Simulation summary

HSE06 gives a germanium-on-aluminum substitution in alpha-aluminium oxide (charge 0, spin 1/2, about C3 symmetry, nucleus: O with 3 Al at 1.85 to 1.97 Å and 1 Ge at 2.12 Å, 2.12 Å from the atom with the most spin, mean of 3 alike) (remark: this charge is never the stable one) a spin-up minus spin-down p occupation in the atom's PAW sphere of 0.046 electrons.
r²SCAN gives a Ga atom (neighbours O at 1.89, 1.92, 1.95, 2.00 and 2.11 Å; nearest metal Zn at 2.81 Å; 4.25 Å from the defect) at interstitial H (charge 0; as H on metal; nearest metals Zn at 1.7 Å, Zn at 1.9 Å, Zn at 2.7 Å, In at 3.0 Å and Zn at 3.1 Å) in amorphous In-Ga-Zn-O (In:Ga:Zn = 3:1:2) (remark: a learned potential made the glass; the structure isn't a minimum in HSE06; this form is never the stable one in HSE06) an atomic s spin population ρs in the PAW sphere of 0.002 electrons, an on-site p spin magnetisation within the PAW radius of 0.003 electrons and a d-projected spin population within the atomic PAW sphere of 0.002 electrons.